clean Ru(0001), F atom (bonded to C; one of 3 alike) of intact adsorbed CF3COOH, coverage 0.99 × 10¹⁴ cm⁻² by PBEsol ΔSCF on r2SCAN+rVV10 geometries (remark: not checked against measurements) => ΔBE(F 1s) vs. F bonded to C in CF3COOH(g) (adsorbate-free surface work function Φ added) -2.37 eV
hydroxylated monoclinic HfO2(-111), with 2.3 terminal OH and 2.3 bridging OH per nm², F atom (bonded to B, and to Hf of the surface; one of 2 alike) of intact adsorbed BF3, coverage 0.76 per nm² by HSE06 ΔSCF on r2SCAN+rVV10 geometries (remark: not checked against measurements) => F 1s BE shift (reference: F attached to B in BF3 vapor) -3.25 eV
monoclinic ZrO2, Ge replacing Zr neighboring F replacing O, charge -1, on the O site with 3 Zr at 2.05 to 2.16 Å, atom: F with 2 Zr at 2.08 to 2.21 Å, 1 Ge at 2.38 Å and 1 O at 2.47 Å, part of the defect by PBEsol ΔSCF on r2SCAN geometries (remark: such values missed their lab check, which had only other elements) => F 1s BE shift referenced to the fluorine-on-oxygen defect with charge +1 -1.11 eV
dried amorphous SiO2 surface with strained, exposed Si and a free OH density of 1.4 nm⁻², F atom (bonded to B; one of 3 alike) of intact adsorbed BF3, coverage 0.69 × 10¹⁴ cm⁻² by PBEsol ΔSCF on r2SCAN+rVV10 geometries (remark: not checked against measurements; one small patch, and a learned potential made the glass; the surface is metastable, as it has a lower form; at best metastable, as a reacted form is lower) => F 1s BE shift (reference: F attached to B in BF3 vapor) -3.50 eV
pristine p(2×2)-reconstructed Si(100) with buckled dimers, F atom (bonded to Si of the surface) of reacted BF3 (split into BF2 (on Si) and F (on Si)), coverage 0.85 × 10¹⁴ cm⁻² by HSE06 ΔSCF on r2SCAN+rVV10 geometries (remark: not checked against measurements; other products may be lower) => F 1s BE shift (reference: F attached to B in BF3 vapor) -4.30 eV
Ir(111) slab with a p(2×2) array of O adatoms in threefold fcc positions (¼ monolayer), F atom (in CF; bonded to C) of reacted CF2 (split into CF (on Ir and O) and F (on Ir)), coverage 0.98 × 10¹⁴ cm⁻² by PBEsol ΔSCF on r2SCAN+rVV10 geometries (remark: not checked against measurements; other products may be lower) => ΔBE(F 1s) vs. F bonded to C in CF2(g) (adsorbate-free surface work function Φ added) -3.72 eV
bare Mo(110), F atom (bonded to C; F-C 1.38 Å; one of 3 alike) of intact adsorbed hexafluoroacetylacetone (enol), coverage 0.89 per nm² by RPBE ΔSCF on r2SCAN+rVV10 geometries (remark: not checked against measurements) => core-level F 1s binding-energy shift (relative to F bonded to C in gaseous Hhfac, 1.34 Å from its heavy neighbour, after adding the adsorbate-free surface's work function) -2.42 eV
clean a-InGaZnO4 slab, F atom (bonded to C; F-C 1.39 Å) of intact adsorbed hexafluorobutadiene, coverage 0.86 × 10¹⁴ cm⁻² by PBEsol ΔSCF on r2SCAN+rVV10 geometries (remark: not checked against measurements; one small patch, and a learned potential made the glass; a bond of the surface opens) => F 1s XPS peak shift on the binding-energy scale (zero at F bonded to C in gas-phase C4F6, with its heavy neighbor 1.35 Å away) -2.24 eV
(0001)-oriented α-Al2O3 with its surface hydroxylated to 15.3 bridging OH per nm², F atom (in F4Mo; bonded to Mo; accepting an H bond from O; one of 4 alike) of the adsorbed product of the step O-H* + O-MoF5* → (O)2MoF4* + HF (earlier: MoF6 binds at O-H and loses F as HF), coverage 0.73 × 10¹⁴ cm⁻² by HSE06 ΔSCF on r2SCAN+rVV10 geometries (remark: not checked against measurements; the product may have lower forms) => F 1s BE shift (reference: F attached to Mo in MoF6 vapor) -4.97 eV
pristine C54 TiSi2(001), F atom (in F4W; bonded to W, and to Ti of the surface; one of 2 alike) of reacted WF6 (split into F4W (on Si and Ti), F (on Si and Ti) and F (on Ti)), coverage 0.64 × 10¹⁴ cm⁻² by RPBE ΔSCF on r2SCAN+rVV10 geometries (remark: not checked against measurements; the thin slab distorts; the surface is metastable, as it has a lower form; other products may be lower) => ΔBE(F 1s) vs. F bonded to W in WF6(g) (adsorbate-free surface work function Φ added) -4.23 eV
TiN(111) with a complete O monolayer at the would-be N positions and 1/3 ML of H bound to O, F atom (bonded to Ti of the surface; one of 2 alike) of reacted SF6 (split into F4S (with no bond to the surface) and 2 × F (on Ti)), coverage 1.08 × 10¹⁴ cm⁻² by RPBE ΔSCF on r2SCAN+rVV10 geometries (remark: not checked against measurements; an idealized termination; other products may be lower) => ΔBE(F 1s) vs. F bonded to S in SF6(g) (adsorbate-free surface work function Φ added) -6.62 eV
clean W(110), F atom (bonded to 2 W of the surface) of the adsorbed product of the step MoF6 → MoF5* + F*, coverage 0.88 × 10¹⁴ cm⁻² by PBEsol ΔSCF on r2SCAN+rVV10 geometries (remark: not checked against measurements; the product may have lower forms) => ΔBE(F 1s) vs. F bonded to Mo in MoF6(g) (adsorbate-free surface work function Φ added) -3.71 eV
β-Si3N4(0001) with 6.0 F and 6.0 NH per nm², F atom (bonded to Si of the surface) of reacted F2 (split into F (on N) and F (on Si)), coverage 0.67 × 10¹⁴ cm⁻² by r2SCAN ΔSCF on r2SCAN+rVV10 geometries (remark: not checked against measurements; other products may be lower) => F 1s XPS chemical shift referenced to the F-bonded F atom of gas-phase F2 -5.33 eV, ΔBE_initial(F 1s) vs F bonded to F in gas-phase F2 -3.56 eV, final-state contribution ΔE_final to the F 1s BE shift from F bonded to a neighboring F in gaseous F2 -1.77 eV
clean RuAl(110) surface, F atom (in F4W; bonded to W; one of 2 alike) of reacted WF6 (split into F4W (on Al and Ru) and 2 × F (on Al and Ru)), coverage 1.00 × 10¹⁴ cm⁻² by RPBE ΔSCF on r2SCAN+rVV10 geometries (remark: not checked against measurements; other products may be lower) => ΔBE(F 1s) vs. F bonded to W in WF6(g) (adsorbate-free surface work function Φ added) -3.87 eV
GaN, interstitial H neighboring interstitial F, charge 0, atom: F with 3 Ga at 1.94 to 2.15 Å and 5 N at 2.31 to 2.43 Å, part of the defect by PBEsol ΔSCF on r2SCAN geometries (remark: such values missed their lab check, which had only other elements) => F 1s BE shift referenced to the fluorine-on-nitrogen defect with charge +2 -2.80 eV